DFT results

| compound | space group | case | theory | remark | result |
|---|---|---|---|---|---|
| Ir_i in CDO (SiCOH), CH3/Si = 2/3 | - | q = +2, EF = Eg/2 above the VBM, average of the lowest-energy sites of all cells | PBEsol on r2SCAN geometries | not checked against measurements; the glass is a bond-switching model | heat of solution relative to bulk Ir 8.03 eV; incorporation energy relative to an isolated Ir atom -0.34 eV |
| porous organosilicate glass (SiCOH) with two methyl groups to three Si (modelled as Si27C18O45H54) | - | one CO2 molecule, at one cell's lowest site, centred 2.5 Å from the nearest atom of the undisturbed glass, closest contact C to H 2.78 Å | rev-vdW-DF2 on r2SCAN+rVV10 geometries | not checked against measurements; the glass is a bond-switching model | insertion energy (from the gas phase, negative when bound) -0.32 eV |
| interstitial ruthenium impurity in amorphous hydrogenated silicon-rich nitride (SiN:H, 13% H) | - | q = +4, EF = Eg/2 above the VBM, average of the lowest-energy sites of all cells | PBEsol on r2SCAN geometries | not checked against measurements; the glass is a bond-switching model | heat of solution relative to bulk Ru 6.00 eV; incorporation energy relative to an isolated Ru atom -1.76 eV |
| one Pb atom dissolved in the fluorosilicate dielectric (SiOF) with 7% F | - | defect charge 0, energetically preferred site of each cell, arithmetic mean over cells | r2SCAN+rVV10 on r2SCAN geometries | not checked against measurements; the glass is a bond-switching model | heat of solution relative to bulk Pb 2.45 eV; incorporation energy relative to an isolated Pb atom -0.65 eV |
| interstitial Sr atom in amorphous hydrogenated silicon carbonitride, a-SiCN:H, containing 39 at.% H | - | q = +2, EF = Eg/2 above the VBM, average of the lowest-energy sites of all cells | HSE06 on r2SCAN geometries | not checked against measurements; the glass is a bond-switching model; the glass settled further in some cells | incorporation energy relative to an isolated Sr atom -1.71 eV |
| excess Mo atom in non-crystalline Ta50Si20N30 | - | starting positions at the largest voids, after relaxation, mean over sites | PBEsol on r2SCAN geometries | not checked against measurements; a learned potential made the glass; the glass settled further at some sites | heat of solution relative to bulk Mo 0.10 eV |
| an extra Ga atom in amorphous silicon oxycarbide with 9% C and no H | - | charge 0, mean over cells' lowest sites | r2SCAN+rVV10 on r2SCAN geometries | not checked against measurements; the glass is a bond-switching model | heat of solution relative to bulk Ga 1.44 eV; incorporation energy relative to an isolated Ga atom -1.59 eV |
| TaN | P-6m2, no. 187 | C bound to the N vacancy, 6-fold Ta-coordinated C, relative to the defect-free host, chemical potentials of diamond and pure N | DFT (r2SCAN) | not checked against measurements | solution energy E_sol excluding zero-point energy 1.49 eV |
| one Mo atom dissolved in the fluorosilicate dielectric (SiOF) with 7% F | - | q = +3, EF = Eg/2 above the VBM, average of the lowest-energy sites of all cells | DFT (r2SCAN) | not checked against measurements; the glass is a bond-switching model | heat of solution relative to bulk Mo 8.52 eV; incorporation energy relative to an isolated Mo atom 2.90 eV |
| TiAlN2 | I41/amd | Ru on Al's site, an ordered alloy | DFT (r2SCAN) | not checked against measurements | solution energy of Ru relative to bulk Ru and bulk Al 3.11 eV |
| WN | Pm-3m, no. 221 | Mo interstitial (Mo_i) | RPBE on r2SCAN geometries | not checked against measurements | heat of solution of Mo from bulk molybdenum 0.51 eV |
| Ru | P6_3/mmc, no. 194 | F interstitial (F_i), minimum-energy position, CN = 4 (F–Ru), via dissociation of HF into dissolved F and free H2 | PBEsol on rescaled r2SCAN geometries | not checked against measurements | solution energy E_sol excluding zero-point energy 6.40 eV; solution energy E_sol with r²SCAN ZPE 6.39 eV |
| an extra Tl atom in hydrogenated amorphous silicon nitride (SiN:H) with 20% H | - | charge +2, Fermi level at mid-gap, mean over cells' lowest sites | r2SCAN+rVV10 on r2SCAN geometries | not checked against measurements; the glass is a bond-switching model; charge or spin leaves the guest in some cells; the guest binds to a flaw of the glass in some cells | heat of solution relative to bulk Tl 3.10 eV; incorporation energy relative to an isolated Tl atom 0.74 eV |
| V | Im-3m, no. 229 | vacancy-trapped oxygen, oxygen uptake from gaseous O2 at a site bordered by 5 V, counting the cost of creating the vacancy | PBEsol on rescaled r2SCAN geometries | not checked against measurements; run without spin, though r2SCAN would give the crystal moments | solution energy E_sol excluding zero-point energy -2.47 eV; solution energy E_sol with r²SCAN ZPE -2.43 eV |
| amorphous SiO2 (densified) | - | one NO molecule, most stable site in a single supercell, center 2.58 Å from the nearest unperturbed host atom, shortest guest–host distance d(N–O) = 2.68 Å | r2SCAN+rVV10 | not checked against measurements; the glass is a bond-switching model; the search can miss sites where the gas takes an electron or reacts | insertion energy (from the gas phase, negative when bound) -0.19 eV; ΔZPE of dissolution 0.05 eV |
| excess V atom in non-crystalline W2N | - | starting positions at the largest voids, after relaxation, mean over sites | RPBE on r2SCAN geometries | not checked against measurements; a learned potential made the glass; the glass settled further at some sites | heat of solution relative to bulk V -0.67 eV |
| Mo2N | I41/amd | Ru on Mo's site | optB86b-vdW on r2SCAN geometries | not checked against measurements; the host's order may not be its lowest; the perfect host can distort, which makes this less sure; may not be converged with the cell's size | solution energy of Ru relative to bulk Ru and bulk Mo 0.72 eV |
| excess Al atom in non-crystalline Al2SiO5 | - | defect charge 0, energetically preferred site of each cell, arithmetic mean over cells | DD-PBE0 on r2SCAN geometries | not checked against measurements; a learned potential made the glass | incorporation energy relative to an isolated Al atom -1.84 eV |
| excess Cu atom in non-crystalline AlN | - | q = -1, EF = Eg/2 above the VBM, average of the lowest-energy sites of all cells | DFT (r2SCAN) | not checked against measurements; a learned potential made the glass | heat of solution relative to bulk Cu 2.22 eV; incorporation energy relative to an isolated Cu atom -1.68 eV |
| Ta | Im-3m, no. 229 | Mn interstitial (Mn_i) | optB86b-vdW on r2SCAN geometries | not checked against measurements | heat of solution of Mn from bulk manganese 3.00 eV |
| TiN | Fm-3m, no. 225 | Pt substituting for Ti (Pt_Ti), chemical-potential range limited by precipitation of the pure elements or by vacancies forming spontaneously, without other compounds as competing phases | DFT (r2SCAN) | not checked against measurements | solution energy of Pt under Ti-rich conditions, relative to bulk Pt 6.61 eV; solution energy of Pt under N-rich conditions, relative to bulk Pt 4.40 eV |
| Mo3Si | Pm-3n, no. 223 | O interstitial (O_i), most stable position, O coordination: 1 Si + 3 Mo, O precursor: H2O, by-product: H2 | DFT (r2SCAN) | not checked against measurements | solution energy E_sol excluding zero-point energy 3.07 eV; zero-point-corrected energy of solution ΔE_sol 2.88 eV |
| Al2Cu | I4/mcm, no. 140 | Si substituting for Cu (Si_Cu) | PBEsol on r2SCAN geometries | not checked against measurements | solution energy of Si relative to bulk Si and bulk Cu 0.70 eV |
| an extra Al atom in phosphosilicate glass with one P to eight Si | - | charge +1, Fermi level at mid-gap, mean over cells' lowest sites | DFT (r2SCAN) | not checked against measurements; the glass is a bond-switching model | heat of solution relative to bulk Al -1.72 eV; incorporation energy relative to an isolated Al atom -5.30 eV |